DFT results

We ran TASK on r2SCAN geometries on bulk SnO₂ (P42/mnm) in which Mo substitutes for 4.17 mol% of the Sn (dopant density 1.1×10²¹ cm⁻³) (neutral dopants on a regular lattice, r2SCAN cell of the dopant-free crystal, SOC off) (remark: not checked against measurements) and found that its mean energy of the majority-spin Mo d level in the conduction band (above the valence band edge) is 3.05 eV, its bottom of the majority-spin Mo d level in the conduction band (above the valence band edge) is 3.04 eV, its top of the majority-spin Mo d level in the conduction band (above the valence band edge) is 3.07 eV, its filling of the majority-spin Mo d level in the conduction band is 0.0 % and its share on Mo of the majority-spin Mo d level in the conduction band is 77 %.